According to DFT-PBEsol, AlGaSb2 [Cm] has an average distance from Al to its 4 nearest neighbors of 2.665 Å. At the DFT-r2SCAN level, AlInGaPSb2 [C222_1] shows an average distance from Al to its 4 nearest neighbors of 2.535 Å. At the DFT-r2SCAN level, Ga6AlInN8 [Cm] shows an average distance from Al to its 4 nearest neighbors of 1.912 Å and an average distance from In to its 4 nearest neighbors of 2.102 Å. According to DFT-PBEsol, Al2GaPAs2 [P1] has an average distance from Al to its 4 nearest neighbors of 2.427 Å. At the DFT-r2SCAN level, Li4AlGa3O8 [P1] shows an average distance from Al to its 4 nearest neighbors of 1.770 Å. At the DFT-PBEsol level, In4AlGaAs4Sb2 [C2] shows an average distance from Al to its 4 nearest neighbors of 2.581 Å and an average distance from Ga to its 4 nearest neighbors of 2.581 Å. At the DFT-PBE level, Ga2AlInO6 [Cm] shows an average distance from Al to its 4 nearest neighbors of 1.808 Å and an average distance from In to its 4 nearest neighbors of 2.151 Å. At the DFT-r2SCAN level, Al6PAs5 [Pm] shows an average distance from Al to its 4 nearest neighbors of 2.443 Å. At the DFT-PBEsol level, In2AlGa2As5 [P1] shows an average distance from Al to its 4 nearest neighbors of 2.465 Å.